DFT results

monoclinic Y4FeZn (C2/c)
functional: r²SCAN
log moment slope with log volume: 0.80
hydrostatic bulk modulus: 46.2 GPa

monoclinic Zr2TiTe4 (C2/m)
functional: r2SCAN+rVV10
log moment slope with log volume: 1.90
hydrostatic bulk modulus: 57.5 GPa

tetragonal La3Y4Ag (P4/mmm)
functional: r²SCAN
log moment slope with log volume: 0.71
hydrostatic bulk modulus: 38.1 GPa

Ca4IrBi (C2/c)
functional: r²SCAN
log moment slope with log volume: -2.54
hydrostatic bulk modulus: 28.8 GPa

Hf3NbV8 (R3m)
functional: r²SCAN
log moment slope with log volume: 6.02
hydrostatic bulk modulus: 118 GPa

tetragonal MnNi5S (P4/mmm)
functional: r²SCAN
log moment slope with log volume: 0.98
hydrostatic bulk modulus: 178 GPa

Ti5NbSb2 (P-4m2)
functional: r²SCAN
log moment slope with log volume: 1.49
hydrostatic bulk modulus: 128 GPa

CaFeRhP2 (I-4m2)
functional: r²SCAN
log moment slope with log volume: 1.09
hydrostatic bulk modulus: 88.4 GPa

tetragonal Sr8CrRh3O16 (I-42m)
functional: r²SCAN
log moment slope with log volume: 0.91
hydrostatic bulk modulus: 139 GPa

monoclinic BaCa6Mg2 (C2/m)
functional: r²SCAN
log moment slope with log volume: -0.04
hydrostatic bulk modulus: 18.5 GPa

tetragonal Zr4Au3In (P4/mmm)
functional: r²SCAN
log moment slope with log volume: 4.98
hydrostatic bulk modulus: 115 GPa

orthorhombic Ta4VFe3 (Pmmm)
functional: r²SCAN
log moment slope with log volume: 2.62
hydrostatic bulk modulus: 207 GPa

hexagonal Co3Ge (P63/mmc)
functional: r²SCAN
log moment slope with log volume: 1.25
hydrostatic bulk modulus: 188 GPa

orthorhombic Fe2Co3Ni (Cmmm)
functional: r²SCAN
log moment slope with log volume: 0.47
hydrostatic bulk modulus: 200 GPa

orthorhombic TiMn6Al5 (Immm)
functional: r²SCAN
log moment slope with log volume: 0.97
hydrostatic bulk modulus: 92.0 GPa

SrY2MnN4 (Cmcm)
functional: r²SCAN
log moment slope with log volume: 0.47
hydrostatic bulk modulus: 132 GPa